compound, space group, theory, remark, result
tetragonal HfZrOsSn2, "I4mm, no. 107", r2SCAN, -, cell volume per atom 21.9 Å^3/atom
tetragonal CsCaSb, "P4/nmm, no. 129", r2SCAN+rVV10, -, cell volume per atom 42.6 Å^3/atom
trigonal Pb19Ti6RuO14I36, "P3, no. 143", r2SCAN, -, cell volume per atom 36.3 Å^3/atom
hexagonal Ba3SbBO3(0001), "P63/mmc, no. 194", r2SCAN, may be polar, E_surf 0.67 J/m²